DFT results

When the InAsP (56.25% P)/InAlP (75% In) heterojunction (substrate: InP(001)) is calculated with HSE06 with spin–orbit coupling, the electron barrier from the first layer into the second is 0.533 eV, the hole barrier from the first layer into the second is 0.330 eV, the calculated first layer's gap is 0.896 eV and the calculated second layer's gap is 1.76 eV.
We ran a dielectric-dependent hybrid with spin–orbit coupling on the Sr0.5Pb0.5GeO3/NaSbO3 heterojunction (substrate: CaTiO3(001)) (remark: this method failed a lab check: barrier for electrons) and found that its electron barrier from the first layer into the second is 0.724 eV.
When the In0.0625Al0.5625Ga0.375As/InP heterojunction (substrate: In0.5Ga0.5As(001)) is calculated with HSE06 with spin–orbit coupling, the electron barrier from the first layer into the second is -0.430 eV, the hole barrier from the first layer into the second is 0.286 eV, the calculated first layer's gap is 1.54 eV and the calculated second layer's gap is 1.39 eV.
We ran a dielectric-dependent hybrid with spin–orbit coupling on KNbO3/Ba0.5Ca0.5TiO3 on KNbO3(001) (remark: this method failed a lab check: barrier for electrons) and found that its electron barrier from the first layer into the second is 0.515 eV.
When the GaAsSb (93.75% Sb)/InAlAs (25% In) heterojunction (substrate: InP(001)) is calculated with HSE06 with spin–orbit coupling, the electron barrier from the first layer into the second is -0.0750 eV, the hole barrier from the first layer into the second is 1.14 eV, the calculated first layer's gap is 0.688 eV and the calculated second layer's gap is 1.75 eV.
When the InAlP (68.75% In)/Zn0.75Mg0.25S0.25Se0.75 heterojunction (substrate: Ge(110)) is calculated with HSE06 with spin–orbit coupling (remark: this method failed a lab check: barrier for electrons), the electron barrier from the first layer into the second is -0.0904 eV.
When the GaAsSb (93.75% Sb)/AlAs heterojunction (substrate: In0.96Ga0.04P(001)) is calculated with HSE06 with spin–orbit coupling, the electron barrier from the first layer into the second is -0.283 eV, the hole barrier from the first layer into the second is 1.28 eV, the calculated first layer's gap is 0.670 eV and the calculated second layer's gap is 1.67 eV.
We ran a dielectric-dependent hybrid with spin–orbit coupling on the K0.5Ag0.5NbO3/CaSnO3 heterojunction (substrate: KTaO3(001)) (remark: this method failed a lab check: barrier for electrons) and found that its electron barrier from the first layer into the second is 1.05 eV.